Computed values

[r2SCAN] BaZrO3 in I4/mcm, (100) surface: γ_surf = 1.32 J/m^2